First-principles data

slab model of the orthorhombic Pca21 Hf<sub>0.5</sub>Zr<sub>0.5</sub>O<sub>2</sub> (111) surface (free-standing, 3 cation layers), 1 O²⁻ per 91 Å² in excess on the positive surface with an equal deficit on the negative surface, 1×2 cell, Hf and Zr occupying alternate planes, polar along c by r2SCAN+rVV10 (remark: not checked against measurements) -> E<sub>surf</sub> (mean of both faces) 1.57 J/m², ΔE<sub>tot</sub> w.r.t. the bulk P21/c phase 779.5 meV per cation, relative energy of the parent bulk polymorph, referenced to bulk monoclinic P21/c 38.7 meV per cation, energy of the modified slab minus that of the bare slab, per pair of charges added to the faces -0.272 eV, electron potential energy in vacuum outside the positive polar surface minus that outside the negative one 0.16 eV, ΔIP vs. bare film (bulk VBM reference, mean of both surfaces) -0.13 eV
m-HfO<sub>2</sub> (011) slab in vacuum (P21/c, 5 cation layers), clean slab by one-shot HSE06 on r2SCAN+rVV10 orbitals and geometries (remark: not checked against measurements) -> E<sub>surf</sub> (mean of both faces) 1.76 J/m², ΔE<sub>tot</sub> w.r.t. the bulk P21/c phase 820.7 meV per cation
wurtzite AlN (0001) slab model (space group P63mc, 10 cation layers, no substrate), OH⁻/H⁺ adsorbed on the positive/negative polar surface, 3 of each per 2×2 supercell of area 33 Å² by r2SCAN+rVV10 (remark: not checked against measurements) -> E<sub>surf</sub> (mean of both faces, relative to the crystal and free H2O at 0 K) -0.02 J/m², E − E(bulk P63mc wurtzite + free H<sub>2</sub>O) at 0 K -1.9 meV per cation, reaction energy ΔE per +/− charge pair deposited on the surfaces of the adsorbate-free slab, with H<sub>2</sub>O as reactant (negative if downhill) -5.779 eV
NiSi (Pnma), (102)-oriented surface, outer planes as cut: Ni/Si/Ni/Si2 at depths of 0.0/0.5/0.6/0.9 Å, axes: 5.2 × 3.4 × 5.6 Å by optB88-vdW//rev-vdW-DF2 (remark: not checked against measurements) -> E<sub>surf</sub> 1.96 J/m²
m-ZrO<sub>2</sub> (001) slab in vacuum (P21/c, 6 cation layers), clean slab by HSE06 on r2SCAN+rVV10 geometries (remark: not checked against measurements) -> E<sub>surf</sub> (mean of both faces) 1.48 J/m², ΔE<sub>tot</sub> w.r.t. the bulk P21/c phase 412.2 meV per cation, magnitude of the vacuum-level step across the film 0.00 eV
a free-standing (101) film of 4 cation layers cut from anatase (I41/amd) TiO2, 2×1 cell, with 5 H2O taken up on each face per 39 Å² cell by PBEsol on r2SCAN+rVV10 geometries (remark: the same calculation in r2SCAN+rVV10 missed its lab check) -> E<sub>surf</sub> (mean of both faces, relative to the crystal and free H2O at 0 K) -1.08 J/m², energy of adsorption on the initially bare film, per H<sub>2</sub>O (negative when energetically favoured) -0.803 eV
NbSi<sub>2</sub> (P6<sub>4</sub>22), (10-11)-oriented surface, outer planes as cut: NbSi/Si/Si2/Si at depths of 0.0/0.5/1.2/1.8 Å by optB88-vdW//rev-vdW-DF2 (remark: not checked against measurements) -> E<sub>surf</sub> (at mid-range chemical potentials) 2.24 J/m²